Computed values

1. cubic Y<sub>3</sub>Tl (space group Pm-3m): PET-OMat-S (machine-learned potential) (remark: without LO-TO splitting) top zone-centre optical mode 158 cm^-1
2. tetragonal HfTa<sub>3</sub>Mo<sub>4</sub> (space group P4/mmm): PET-OMat-S (machine-learned potential) (remark: without LO-TO splitting) top zone-centre optical mode 216 cm^-1
3. tetragonal Co<sub>2</sub>NiSn (space group P4/mmm): hybrid DFT (HSE06) (remark: doubtful: it relaxed to a cell whose proportions differ from the given one's by over 8%; without LO-TO splitting) top zone-centre optical mode 250 cm^-1
4. orthorhombic ZrAl<sub>2</sub>N (space group Cmmm): DFT (PBEsol) (remark: without LO-TO splitting) top zone-centre optical mode 531 cm^-1